{"compound": "non-polar orthorhombic (Pbcn) HfO2 with La on 6.25% of the cation sites and Mo on 3.12% of the cation sites", "system": "stress-free, one quasi-random Hf29La2MoO64 cell", "method": "GGA-PBEsol", "remark": "not checked against measurements", "calculated VBM–CBM gap (counting any defect levels) [eV]": 2.31}
{"compound": "cation–anion co-doped tetragonal ZrO2 (P42/nmc) with Y on 12.5% of cation sites and F on 6.25% of anion sites", "system": "no applied stress, one SQS realization with cell contents Zr28Y4O60F4", "method": "HSE06 on r2SCAN+rVV10 geometries", "remark": "not checked against measurements", "calculated VBM–CBM gap (counting any defect levels) [eV]": 5.79}
{"compound": "a parallel bilayer of ZrS2 on GaSe in AbbA BcA stacking", "system": "sites lettered from the bottom, anions in capitals, strained to a common lattice", "method": "HSE06 on r2SCAN+rVV10 geometries", "remark": "not checked against measurements", "calculated VBM–CBM gap [eV]": 1.25}
{"compound": "rutile-type TiO2 with 1 substitutional Ba on the Ti sublattice and 1 vacancy on the O sublattice per 8-formula-unit cell", "system": "most stable ordering identified (Cm), optimized at zero stress", "method": "HSE06 on r2SCAN+rVV10 geometries", "remark": "not checked against measurements; the rutile cell is partly reconstructed", "calculated VBM–CBM gap [eV]": 4.09}
{"compound": "perovskite CaZrO3", "system": "(111) film at +2% biaxial strain, space group P21/c", "method": "DFT-LDA", "remark": "not checked against measurements", "calculated VBM–CBM gap [eV]": 4.01}
{"compound": "Sc-substituted AlN in the layered hexagonal phase, kept flat, with Sc at 27.1% cation-site occupancy", "system": "no applied stress, one SQS realization with cell contents Al35Sc13N48", "method": "DFT-LDA", "remark": "the same calculation in HSE06 missed its lab check", "calculated VBM–CBM gap (counting any defect levels) [eV]": 1.73}
{"compound": "HfO2, tetragonal, S.G. P42/nmc, cation sites 3.12% Al and 3.12% V", "system": "no applied stress, one SQS realization with cell contents Hf30AlVO64", "method": "HSE06 hybrid DFT", "remark": "not checked against measurements; the tetragonal cell is distorted, and is tetragonal only on average", "calculated VBM–CBM gap (counting any defect levels) [eV]": 3.94}
{"compound": "Mg-doped tetragonal (P42/nmc) ZrO2 with Mg on 3.12% of cation sites and compensating vacancies on 1.56% of O sites", "system": "coherent with the (001) plane of the polar phase at -3% biaxial strain, in its own most stable orientation, one SQS supercell (Zr31MgO63)", "method": "HSE06 on r2SCAN+rVV10 geometries", "remark": "not checked against measurements", "calculated VBM–CBM gap (counting any defect levels) [eV]": 5.55}
{"compound": "Lu-substituted GaN in the layered hexagonal phase, kept flat, with Lu at 8.33% cation-site occupancy", "system": "in-plane lattice fixed to that of wurtzite (0001) at -3% biaxial strain, one Ga44Lu4N48 special quasirandom structure", "method": "r2SCAN meta-GGA", "remark": "the same calculation in HSE06 missed its lab check", "calculated VBM–CBM gap (counting any defect levels) [eV]": 1.78}
{"compound": "wurtzite AlN containing 8.33 at.% scandium relative to total cations", "system": "film orientation (0001), -3% biaxial strain, single quasi-random Al44Sc4N48 supercell, lowest unconstrained path located for switching 48 formula units", "method": "HSE06 on r2SCAN+rVV10 geometries", "calculated VBM–CBM gap (at the transition state) [eV]": 5.08}
{"compound": "wurtzite Al0.83Sc0.17N containing 12.5 at.% lanthanum relative to total cations", "system": "stress-free, single Al34Sc8La6N48 special quasirandom structure, collective polarization reversal through the hexagonal-BN-like intermediate", "method": "HSE06 on r2SCAN+rVV10 geometries", "calculated VBM–CBM gap (at the transition state) [eV]": 2.67}
{"compound": "antipolar orthorhombic (Pbca) HfO2 with Al on 18.8% of the cation sites and compensating vacancies on 4.69% of the O sites", "system": "stress-free, one quasi-random Hf26Al6O61 cell", "method": "GGA-PBEsol", "remark": "not checked against measurements", "calculated VBM–CBM gap (counting any defect levels) [eV]": 3.99}
{"compound": "wurtzite AlN containing 16.7 at.% yttrium relative to total cations", "system": "no applied stress, one SQS realization with cell contents Al40Y8N48", "method": "HSE06 on r2SCAN+rVV10 geometries", "remark": "this method missed its lab check", "calculated VBM–CBM gap (counting any defect levels) [eV]": 4.65}
{"compound": "Sc-doped tetragonal (P42/nmc) HfO2 with Sc on 12.5% of cation sites and compensating vacancies on 3.12% of O sites", "system": "no applied stress, one SQS realization with cell contents Hf28Sc4O62", "method": "r2SCAN+rVV10", "remark": "not checked against measurements; the tetragonal cell is distorted, and is tetragonal only on average", "calculated VBM–CBM gap (counting any defect levels) [eV]": 4.77}
{"compound": "polar orthorhombic (Pca21) HfO2 with Lu on 18.8% of the cation sites and compensating vacancies on 4.69% of the O sites", "system": "stress-free, one quasi-random Hf26Lu6O61 cell, lowest unconstrained path found for polarization reversal in 32 formula units", "method": "HSE06 on r2SCAN+rVV10 geometries", "remark": "the polar phase is strongly distorted; a more distorted form of the stress-free polar phase is lower", "calculated VBM–CBM gap (at the transition state) [eV]": 5.34}
{"compound": "polar Pca2₁ phase of Hf0.5Zr0.5O2 with 6.25 cat.% Y and compensating vacancies on 1.56% of O sites", "system": "biaxially strained (+2%) (111) film, single Hf15Zr15Y2O63 SQS, coherent polarization reversal through the tetragonal structure", "method": "HSE06 on r2SCAN+rVV10 geometries", "calculated VBM–CBM gap (at the transition state) [eV]": 5.15}
{"compound": "AlN (wurtzite), Ca content 8.33% and Zr content 8.33% of cation sites", "system": "(0001) layer biaxially strained by +3%, one Al40Ca4Zr4N48 quasirandom cell, no configurational averaging", "method": "HSE06 on r2SCAN+rVV10 geometries", "remark": "this method missed its lab check", "calculated VBM–CBM gap (counting any defect levels) [eV]": 3.41}
{"compound": "HfO2 with the monoclinic P21/c structure, Eu acceptors on 6.25% of the cation sublattice, O-site vacancies (1.56%) providing charge compensation", "system": "no applied stress, one SQS realization with cell contents Hf30Eu2O63", "method": "HSE06 hybrid DFT", "remark": "not checked against measurements; 4f levels left out", "calculated VBM–CBM gap (counting any defect levels) [eV]": 5.52}
{"compound": "Ruddlesden-Popper Sr2TiO4", "system": "(001) film at -2% biaxial strain, space group I4/mmm", "method": "HSE06 on r2SCAN+rVV10 geometries", "remark": "not checked against measurements", "calculated VBM–CBM gap [eV]": 3.69}
{"compound": "anatase-type TiO2", "system": "coherently strained (001) film, biaxial ε∥ = +1%, I41/amd symmetry", "method": "HSE06 on r2SCAN+rVV10 geometries", "remark": "not checked against measurements", "calculated VBM–CBM gap [eV]": 3.59}
{"compound": "polar orthorhombic (Pca21) ZrO2 with Ba on 3.12% of the cation sites and compensating vacancies on 1.56% of the O sites", "system": "clamped to the polar phase's (111) plane at +3% biaxial strain, in its own lowest orientation, one quasi-random Zr31BaO63 cell", "method": "DFT-LDA", "remark": "not checked against measurements", "calculated VBM–CBM gap (counting any defect levels) [eV]": 3.69}
{"compound": "non-polar orthorhombic (Pbcn) Hf0.75Zr0.25O2 with uncompensated vacancies on 1.56% of the O sites", "system": "no applied stress, one SQS realization with cell contents Hf24Zr8O63", "method": "r2SCAN+rVV10", "remark": "not checked against measurements", "calculated VBM–CBM gap (counting any defect levels) [eV]": 1.73}
{"compound": "polar Pca2₁ phase of Hf0.5Zr0.5O2 with 6.25 cat.% Gd and compensating vacancies on 1.56% of O sites", "system": "(111) layer biaxially strained by -3%, one Hf15Zr15Gd2O63 quasirandom cell, no configurational averaging", "method": "HSE06 on r2SCAN+rVV10 geometries", "remark": "not checked against measurements; 4f levels left out", "calculated VBM–CBM gap (counting any defect levels) [eV]": 4.85}
{"compound": "P42/nmc tetragonal Hf0.5Zr0.5O2:N (3.12% of anion sites) with charge-compensating V_O (1.56% of O sites)", "system": "no applied stress, one SQS realization with cell contents Hf16Zr16O61N2", "method": "HSE06 on r2SCAN+rVV10 geometries", "remark": "not checked against measurements", "calculated VBM–CBM gap (counting any defect levels) [eV]": 5.18}
{"compound": "La-substituted Al0.83Sc0.17N in the layered hexagonal phase, kept flat, with La at 8.33% cation-site occupancy", "system": "no applied stress, one SQS realization with cell contents Al36Sc8La4N48", "method": "HSE06 on r2SCAN+rVV10 geometries", "remark": "this method missed its lab check", "calculated VBM–CBM gap (counting any defect levels) [eV]": 2.67}
{"compound": "tetragonal (P42/nmc) HfO2 with V on 12.5% of the cation sites and compensating vacancies on 3.12% of the cation sites", "system": "stress-free, one quasi-random Hf27V4O64 cell", "method": "HSE06 hybrid DFT", "remark": "not checked against measurements; the tetragonal cell is distorted, and is tetragonal only on average", "calculated VBM–CBM gap (counting any defect levels) [eV]": 3.76}
{"compound": "Hf-substituted perovskite SrTiO3 (1 Hf on Ti sites per 4 formula units)", "system": "(001) film, +3% epitaxial strain, P2 structure", "method": "HSE06 on r2SCAN+rVV10 geometries", "remark": "not checked against measurements; for one orientation of the dopants", "calculated VBM–CBM gap [eV]": 4.24}
{"compound": "polar orthorhombic (Pca21) ZrO2 with Si on 6.25% of the cation sites", "system": "coherent with the (001) plane of the polar phase at +2% biaxial strain, in its own most stable orientation, one SQS supercell (Zr30Si2O64)", "method": "HSE06 on r2SCAN+rVV10 geometries", "remark": "not checked against measurements; the best-oriented polar phase is strongly distorted", "calculated VBM–CBM gap (counting any defect levels) [eV]": 5.50}
{"compound": "rutile-type TiO2 with 2 substitutional Al on the Ti sublattice and 1 vacancy on the O sublattice per 16-formula-unit cell", "system": "lowest arrangement found, (110) film strained 50% of the way to the lattice of IrO2, space group Cm", "method": "GGA-PBEsol", "remark": "not checked against measurements; the rutile cell can't hold a distortion that may lower it; for one orientation of the dopants", "calculated VBM–CBM gap [eV]": 2.06}
{"compound": "polar Pca2₁ phase of ZrO2 with 18.8 cat.% Fe and compensating vacancies on 4.69% of O sites", "system": "zero stress, one Zr26Fe6O61 SQS supercell, coherent switching path through the t-phase", "method": "HSE06 on r2SCAN+rVV10 geometries", "remark": "includes an atom's hop to another site; an electronic state is unsure", "calculated VBM–CBM gap (at the transition state) [eV]": 3.43}
{"compound": "the 180° domain wall on (10-10) in wurtzite BN", "system": "the zigzag inversion boundary IDB*", "method": "r2SCAN+rVV10", "remark": "not checked against measurements; small changes of the gap are unreliable", "calculated VBM–CBM gap (of a single domain, on the supercell's k-mesh) [eV]": 5.88, "calculated VBM–CBM gap (with the walls, on the supercell's k-mesh) [eV]": 5.81, "ΔEv (relative to single domain) [eV]": 0.00, "conduction band edge energy referenced to the single-domain conduction band edge [eV]": -0.07}
{"compound": "layered hexagonal (held flat) AlN with B on 16.7% of the cation sites", "system": "clamped to the wurtzite phase's (0001) plane at -3% biaxial strain, one quasi-random Al40B8N48 cell", "method": "r2SCAN meta-GGA", "remark": "the same calculation in HSE06 missed its lab check", "calculated VBM–CBM gap (counting any defect levels) [eV]": 3.50}